First-principles data

* mercury(II) tungstate (HgWO4) [C2/c, No. 15]: HSE computed band-gap energy 3.74 eV
* ScAlCO [P3m1]: r2SCAN+rVV10 energy above the convex hull of competing phases 11 meV per atom